Q: What does r2SCAN give for LaIrSi3 (space group I4mm) (r2SCAN structure)?
A: The specific Sharvin conductance, (001) plane is 0.385 ×10¹⁵ S/m², the specific Sharvin conductance, (100) plane is 0.376 ×10¹⁵ S/m², the specific Sharvin conductance, (110) plane is 0.385 ×10¹⁵ S/m², the specific Sharvin conductance, (101) plane is 0.393 ×10¹⁵ S/m² and the specific Sharvin conductance, (111) plane is 0.385 ×10¹⁵ S/m².

Task: estimate the PBEsol + Kubo-Greenwood result for antisite disorder in VSi2 (space group P6222) (long-range order parameter 0.50, where 1 is ordered and 0 random, atoms at rest, averaged over directions) (remark: not checked against measurements; the host has few or slow carriers, so it may be off severalfold; the lattice partly rebuilt itself on relaxing; a cell changed shape, which a film might not allow).
Answer: residual resistivity ρ_0 196 μΩ-cm

Q: What does transition-state theory on optB88-vdW//r2SCAN+rVV10 give for the reaction MoO2Cl2 → MoO2Cl* + Cl* at a full inhibitor layer of ethanol (bound by EtOH → C2H5O* + ½ H2; 5.7 per nm²), less one molecule per cell, on clean (0001) surface of ruthenium (1.57 nm² periodic slab, gas held at 10 Pa) (remark: not checked against measurements; from a constrained structure, not a true saddle; the adsorbed precursor is ionized, so this holds only at about one per cell; the inhibitors move aside, over an unknown barrier; the top may be a constrained point on the way into the layer; with estimated vibrations)?
A: The common logarithm of the net per-site reaction rate in s⁻¹ at 250 °C, competition from other reactions ignored is 2.5, the common logarithm of the net per-site reaction rate in s⁻¹ at 400 °C, competition from other reactions ignored is 1.8 and the common logarithm of the net per-site reaction rate in s⁻¹ at 550 °C, competition from other reactions ignored is 1.3.

Q: What does r2SCAN+rVV10 give for rutile TiO2 ((100) film strained 50% of the way to the lattice of WO2, space group Pnnm, the ideal rutile cell's axes) (remark: not checked against measurements; its symmetry isn't settled; undoped rutile TiO2 comes out much too soft)?
A: The ionic polarization calculated from formal charges is 0.0 μC/cm2.

Q: What does ωB97M-V//ωB97X-D3(BJ) give for TaH⁺ → H⁺ + Ta (gas phase) (remark: not checked against measurements; includes a large, rough spin-orbit shift; an atom's spin-orbit lowering may be too small)?
A: The ΔE_diss(0 K) is 8.45 eV.

Q: What does LAK on r2SCAN+rVV10 geometries give for 2H-MoS2 (P63/mmc) with Re on 12.5% of the Mo sites (2.3×10²¹ cm⁻³) (bulk layered crystal, periodic array of neutral dopants, at the undoped r2SCAN+rVV10 lattice, no spin-orbit coupling) (remark: not checked against measurements)?
A: The host-core-aligned shift of the valence band maximum (VBM) with doping is -0.093 eV, the Bloch spectral weight of the VB edge is 96 %, the rhenium character of the valence band edge is 5.6 %, the valence band edge spin splitting (minority minus majority) is 0.112 eV, the conduction-band shift ΔE_c relative to the undoped crystal, aligned at the host cores is -0.108 eV and the Bloch spectral weight of the CB edge is 94 %.

Q: What does ωB97X-D3(BJ) give for gaseous Nb(OEt)⁺ (quartet, cation of: ethoxoniobium)?
A: The interatomic distance d(Nb-O) is 1.764 Å.

Task: estimate the PBEsol on r2SCAN geometries result for shear displacement of 1/2[1-11] across the (110) slip plane in Nb (space group Im-3m, #229) (in-plane biaxial strain of +2% (positive = tensile)) (remark: not checked against measurements).
Answer: γ_usf with in-plane atomic positions held fixed and relaxation along the plane normal 764 mJ/m²

Task: estimate the PBEsol on r2SCAN geometries result for Hf_Ir at the ISF on the (111) plane in Ir (space group Fm-3m, #225) (remark: not checked against measurements).
Answer: ΔE_seg (site adjacent to the fault plane, nearest position, negative = segregation favored) -0.356 eV

Q: What does a collision-limit estimate on ωB97M-V//PBE0-D3(BJ) give for the gas-phase reaction YI → Y + I (remark: not checked against measurements)?
A: The common logarithm of an upper bound on the high-pressure-limit rate constant in s⁻¹ at 200 °C is -23.0, the common logarithm of an upper bound on the high-pressure-limit rate constant in s⁻¹ at 300 °C is -16.4 and the common logarithm of an upper bound on the high-pressure-limit rate constant in s⁻¹ at 400 °C is -11.8.

Task: estimate the DD-r2SCAN result for Zr on La's site in hexagonal La2O3 (space group P-3m1) (net spin 1 μB at charge 0 and 0 μB at charge -1).
Answer: (-1/0) acceptor level above the valence band 5.34 eV and (-1/0) acceptor level below the conduction band 0.69 eV

Q: What does ωB97X-D3(BJ) give for the transition state of the gas-phase reaction Hf(CH3O)3Cp + cyclo[OSiH2OSiH2OSiH2] → Hf(OSiH2OSiH2OSiH2(cyclo[CHCHCHCHCH]))(CH3O)3 (singlet path; second reactant: a molecular model of a siloxane ring of three Si; surface modeled: silica)?
A: The imaginary frequency magnitude is 114 cm⁻¹, the length of the additional C-Si bond between the two reactants is 2.45 Å, the Mayer bond order of the additional C–Si bond between the two reactants is 0.25 and the q_Hirshfeld (first reactant fragment) is 0.22 e.